We ran r²SCAN on Co4NiBe3GeSi (R3m) and found that its density is 7.28 g/cm³, its energy above competing phases is 29 meV/atom, its cohesive energy is 4.69 eV/atom and its states at Fermi level is 0.25 per eV per atom.
When spinel Cu2GeO4 is calculated with r²SCAN+U, the density is 5.88 g/cm³ and the energy above competing phases is 16 meV/atom.
When LuSc5Ag6Sb8 (R3m) (no spin) is calculated with r²SCAN+rVV10, the density is 6.98 g/cm³, the cohesive energy is 3.92 eV/atom and the states at Fermi level is 0.127 per eV per atom.
When BaAl2Si2 (Pnma) is calculated with r²SCAN+rVV10, the density is 3.54 g/cm³, the energy above competing phases is -90 meV/atom, the cohesive energy is 4.25 eV/atom and the states at Fermi level is 0.08 per eV per atom.
We ran r²SCAN on Zr4O5N2 (P1) and found that its density is 5.86 g/cm³, its energy above competing phases is 52 meV/atom and its cohesive energy is 7.31 eV/atom.
We ran r²SCAN on NaAuO2 (I41/amd) and found that its density is 8.54 g/cm³, its energy above competing phases is -145 meV/atom and its cohesive energy is 3.44 eV/atom.
We ran rev-vdW-DF2 on ZnAs2Cl2 (R-3m) and found that its density is 4.00 g/cm³ and its energy above competing phases is 41 meV/atom.
When ScZr4B4C3 (P-3m1) is calculated with r²SCAN, the density is 5.79 g/cm³, the energy above competing phases is 78 meV/atom, the cohesive energy is 7.12 eV/atom and the states at Fermi level is 0.14 per eV per atom.
We ran r²SCAN on LuBiO3 (R3c) and found that its density is 9.41 g/cm³, its energy above competing phases is 42 meV/atom and its cohesive energy is 5.56 eV/atom.
We ran r²SCAN on Li2ThS3 (C2/m) and found that its density is 4.43 g/cm³, its energy above competing phases is 38 meV/atom and its cohesive energy is 4.87 eV/atom.
When PrY4Au5Ga30 (P4/m) is calculated with r²SCAN, the density is 7.73 g/cm³, the energy above competing phases is 40 meV/atom and the states at Fermi level is 0.19 per eV per atom.
When AgTaS2 (P63/mmc) is calculated with r²SCAN+rVV10, the density is 7.85 g/cm³, the energy above competing phases is 18 meV/atom, the cohesive energy is 5.28 eV/atom and the states at Fermi level is 0.14 per eV per atom.
We ran r²SCAN on BeAu2SiSe4 (I-4) and found that its density is 7.04 g/cm³, its energy above competing phases is 153 meV/atom and its cohesive energy is 3.49 eV/atom.
We ran PBEsol on LiAgGe (P63/mmc) and found that its density is 6.33 g/cm³, its energy above competing phases is 50 meV/atom and its states at Fermi level is 0.30 per eV per atom.
When NbMo6N4 (C2/m) is calculated with r²SCAN, the density is 9.29 g/cm³, the energy above competing phases is 75 meV/atom, the cohesive energy is 5.85 eV/atom and the states at Fermi level is 0.42 per eV per atom.
When Sc2Au3Sb3 (Imm2) is calculated with r²SCAN, the density is 8.75 g/cm³, the energy above competing phases is -46 meV/atom and the cohesive energy is 3.92 eV/atom.
We ran optB86b-vdW on Ba4InO (Cmcm) and found that its density is 5.22 g/cm³, its energy above competing phases is 56 meV/atom and its states at Fermi level is 0.40 per eV per atom.
We ran r²SCAN on BiScO3 (Pnma) and found that its density is 7.67 g/cm³, its energy above competing phases is 36 meV/atom and its cohesive energy is 5.50 eV/atom.
We ran r²SCAN+rVV10 on Ra7BaPd2Te2 (P21/m) and found that its density is 5.75 g/cm³ and its cohesive energy is 3.14 eV/atom.
When CaCo2MnO6 (Cm) is calculated with r²SCAN, the density is 4.53 g/cm³, the energy above competing phases is 19 meV/atom and the cohesive energy is 5.17 eV/atom.
When K3Bi3Ti4V2O18 (P2) is calculated with r²SCAN, the density is 5.57 g/cm³, the energy above competing phases is 38 meV/atom and the cohesive energy is 5.50 eV/atom.
When YReCo (Imma) is calculated with r²SCAN, the density is 10.70 g/cm³, the cohesive energy is 5.57 eV/atom and the states at Fermi level is 0.84 per eV per atom.
We ran PBEsol on MgTi3N4 (Pm-3m) and found that its density is 4.98 g/cm³, its energy above competing phases is 10 meV/atom and its states at Fermi level is 0.25 per eV per atom.
When Li12Ca2La2Te3 (R-3m) is calculated with r²SCAN, the density is 2.82 g/cm³, the energy above competing phases is 61 meV/atom, the cohesive energy is 2.53 eV/atom and the states at Fermi level is 0.41 per eV per atom.
When Pb2TiVO6 (I4mm) is calculated with r²SCAN+U, the density is 7.50 g/cm³ and the energy above competing phases is 8 meV/atom.
When CrTiO3 (Cc) is calculated with r²SCAN+U, the density is 4.80 g/cm³.
When Mg(VO)2(PO4)2 (P21/c) is calculated with r²SCAN+U, the density is 3.40 g/cm³ and the energy above competing phases is 5 meV/atom.
We ran r²SCAN on BeZrN2 (I-42d) and found that its density is 5.28 g/cm³ and its cohesive energy is 5.97 eV/atom.
We ran rev-vdW-DF2 on wurtzite-derived Mg2SbN3 and found that its density is 4.28 g/cm³ and its energy above competing phases is 26 meV/atom.
When Sc3Pt2AuSiSb2 (Imm2) is calculated with r²SCAN, the density is 8.81 g/cm³, the energy above competing phases is 22 meV/atom and the cohesive energy is 5.19 eV/atom.
When BaBi3 (C2/m) is calculated with r²SCAN+rVV10, the density is 8.52 g/cm³, the energy above competing phases is 20 meV/atom, the cohesive energy is 3.06 eV/atom and the states at Fermi level is 0.22 per eV per atom.
When Re3Os4Pt (P-6m2) is calculated with r²SCAN, the density is 21.95 g/cm³, the energy above competing phases is 25 meV/atom, the cohesive energy is 7.71 eV/atom and the states at Fermi level is 0.38 per eV per atom.